Computed values

compound & space group & system & method & remark & result \\
\hline
Ti$_2$HfIr$_2$CoAl$_2$ & P-4m2 & - & PBEsol & - & density of states within about 0.2 eV of the Fermi energy 0.688 states/eV per atom; G$_{Hill}$ 62.91 GPa; VRH Young's modulus 169.9 GPa; C11 272.1 GPa; C12 139.4 GPa; C13 174.8 GPa \\
Ru$_2$O$_2$I$_3$Br & C2 & - & vdW-DF-cx & doubtful & density of states within about 0.2 eV of the Fermi energy 0.501 states/eV per atom \\
HfNbMoS$_6$ & R3 & - & r2SCAN+SOC & not the ground state & density of states within about 0.2 eV of the Fermi energy 0.347 states/eV per atom; maximum spin magnetic moment on a single atom 1.750 μB; largest absolute orbital contribution to an atom's magnetic moment 0.040 μB \\
LiMgCoPb & F-43m & - & r2SCAN & - & density of states within about 0.2 eV of the Fermi energy 0.597 states/eV per atom; average v$_F$ 2.762 10⁵ m/s; spin polarization near the Fermi level -74.68 % \\
Ti$_3$TaTl$_2$C$_2$ & P3m1 & - & optB86b-vdW & - & density of states within about 0.2 eV of the Fermi energy 0.388 states/eV per atom \\
Lu$_5$FeAg$_4$ & P4/mmm & - & HSE06 & - & density of states within about 0.2 eV of the Fermi energy 0.459 states/eV per atom; spin polarization near the Fermi level 6.68 %; maximum spin magnetic moment on a single atom 3.384 μB \\
Ru2BiO6 & P-31m & +1% biaxial strain in the (0001) plane & LAK & doubtful: the average over energy may be far from the value at the Fermi level itself, and can even change the other way & density of states within about 0.2 eV of the Fermi energy 0.780 states/eV per atom \\
CsTlTaCl$_6$ & P3m1 & +1.5% (0001) biaxial strain & r2SCAN & - & density of states within about 0.2 eV of the Fermi energy 1.146 states/eV per atom; elastic strain energy 1.307 meV per atom; mean in-plane normal stress in the tension-positive convention 0.566 GPa \\
YGa & Cmcm & - & rev-vdW-DF2 & - & density of states within about 0.2 eV of the Fermi energy 0.851 states/eV per atom; average v$_F$ 2.893 10⁵ m/s \\
Zr$_3$GaC & Pm-3m & - & MS-B86bl & - & density of states within about 0.2 eV of the Fermi energy 0.460 states/eV per atom \\
NbRu$_2$Ag & P4/mmm & - & r2SCAN & - & density of states within about 0.2 eV of the Fermi energy 0.875 states/eV per atom; average v$_F$ 3.719 10⁵ m/s \\
Mo$_2$SnSe$_6$ & Cm & -0.8% (001) biaxial strain & rev-vdW-DF2 & - & density of states within about 0.2 eV of the Fermi energy 0.328 states/eV per atom; elastic strain energy 1.009 meV per atom; mean in-plane normal stress in the tension-positive convention -0.703 GPa \\
Sc$_4$PdNi$_3$ & R-3m & - & HSE06 & - & density of states within about 0.2 eV of the Fermi energy 0.491 states/eV per atom \\
Hf5ZrO3 & R3 & - & HSE06 & - & density of states within about 0.2 eV of the Fermi energy 0.189 states/eV per atom \\
copper monoxide & Cmce & -0.5% strain applied along the [100] axis & r2SCAN & - & density of states within about 0.2 eV of the Fermi energy 0.594 states/eV per atom; elastic strain energy 0.192 meV per atom; uniaxial stress σ (positive in tension) -1.411 GPa \\
YAu$_5$Al$_2$ & I4/mmm & - & HSE06 & - & density of states within about 0.2 eV of the Fermi energy 0.326 states/eV per atom \\